Computed values

Mg3CaH8 in Immm, neutral V_{H} center (next to 1 Ca, 1 H and 2 Mg), 24-atom cell, chemical potentials of the pure elements by GGA-PBE (remark: doubtful: it includes the strain energy of another functional's geometry) => defect formation energy 1.31 eV
Hf2TiNbN4 in Pmmm, neutral Nb-on-Ti antisite, 32-atom cell, from the pure elements by SevenNet-l3i5 (machine-learned potential) => defect formation energy 1.58 eV
Al9SrBa4 in R3m by GGA-PBE => density 3.794 g/cm³, average nearest-neighbor distance ⟨d_NN⟩ 3.032 Å, a 6.027 Å, lattice parameter c 36.72 Å, avg. distance from Sr to its 14 NNs 3.513 Å, avg. distance from Ba to its 14 NNs 3.677 Å
MoS2, 2D sheet by WC => CBM depth below vacuum 4.37 eV
InAl2AsSb2 in I-4m2, (100) surface, 8.6 Å film by HSE06@PBE => VBM depth below vacuum 5.00 eV
ordered HfTa0.5Nb0.5N2 in P-6m2, Na_{Hf} center, site fraction 1/8 by r2SCAN meta-GGA => a 3.038 Å, lattice parameter c 11.02 Å, average distance from the dopant site to its 6 nearest neighbors 2.301 Å, change in average atomic volume -0.340 %
ordered ZnGa0.5Al1.5O4 in R-3m, Mg_{Zn} center, site fraction 1/4 by GGA-PBE => a 5.809 Å, lattice parameter c 14.40 Å, average distance from the dopant site to its 4 nearest neighbors 1.974 Å, change in average atomic volume -0.079 %
ordered W0.5Mo0.5S1.5Se0.5 in Pm, 2D sheet, number of layers: 1 by DFT-LDA => CBM effective mass 0.46 mₑ
LiF in Fm-3m, (001) surface, 17.6 Å film by MS2 (remark: doubtful: it includes the strain energy of another functional's geometry) => surface energy γ 0.32 J/m^2; vs expt.: LiF (Fm-3m): surface energy = 0.34 J/m² (single crystal)
Al3PAs2 in P3m1 by HSE06@PBE => calculated energy gap 2.06 eV
GaAgNBr(11-20) surface in R3m, film thickness 10.0 Å by GGA-PBE => VBM depth below vacuum 6.22 eV
SnGeO4 in Cmmm, (010) surface, 6.6 Å film by r2SCAN meta-GGA (remark: doubtful: it includes the strain energy of another functional's geometry) => surface energy γ 1.18 J/m^2
ordered Sn0.5Ge0.5Se in Pmc2_1 by HSE06@PBE => calculated energy gap 1.15 eV
Co2Rh(010) surface in Immm, film thickness 9.0 Å by GGA-PBE => near-Fermi-level density of states (DOS, window half-width ≈ 0.2 eV) 1.410 states/eV per atom, DOS spin polarization near E_F -58.59 %, highest spin moment of any atom 1.973 μB
ordered FeS0.5Se0.5 in P4mm, 2D sheet, number of layers: 1 by DFT-LDA (remark: doubtful: it includes the strain energy of another functional's geometry) => formation energy per atom -0.40 eV/atom
MgS2(11-20) surface in R-3m, film thickness 3.9 Å by HSE06 hybrid DFT => CBM depth below vacuum 3.46 eV